{"compound": "O diffusion into the Ir(111) surface", "system": "O coverage 10.3 nm⁻² (6 per cell), least strongly bound atom, lowest-energy subsurface site at depth ≤ 2.15 Å → lowest-energy site at depth 2.15–4.3 Å, others stay on the surface", "method": "BEEF-vdW + harmonic transition-state theory on rescaled rev-vdW-DF2 geometries and vibrations", "remark": "not checked against measurements", "log10 of the rate constant in s⁻¹ (200 °C)": -17.7, "log10 of the rate constant in s⁻¹ (300 °C)": -12.3, "log10 of the rate constant in s⁻¹ (400 °C)": -8.5}